Computed values

[DFT (r2SCAN)] AlPt₄IrSc₂B₂ (P4/mbm): density = 13.26 g/cm³, energy above competing phases = 120 meV/atom, cohesive energy = 6.30 eV/atom, states at Fermi level = 0.39 per eV per atom